two-atom system of uncharged Si and S in free space, lowest electronic state found, classical scattering by the repulsive part of the potential, by centre-of-mass energy by scalar-relativistic r²SCAN (remark: not checked against measurements) => σMT(E = 100 eV) 2.99 Å², σMT(E = 300 eV) 1.59 Å², σMT(E = 1000 eV) 0.724 Å², σMT(E = 3000 eV) 0.297 Å²
an isolated pair of neutral S and I atoms, lowest electronic state found, classical scattering by the repulsive part of the potential, by centre-of-mass energy by scalar-relativistic LDA (remark: not checked against measurements) => σMT(E = 100 eV) 4.54 Å², σMT(E = 300 eV) 2.69 Å², σMT(E = 1000 eV) 1.35 Å², σMT(E = 3000 eV) 0.647 Å²